DFT results

tetragonal AuAlTe₂ in No. 122 | r2SCAN meta-GGA | ΔHf -0.36 eV/atom
triclinic Sb₄O₂S₂TeSe in No. 2, P1̄ atomic arrangement with 67% mixed pairs | r2SCAN+D3(BJ) | ΔHf -0.67 eV/atom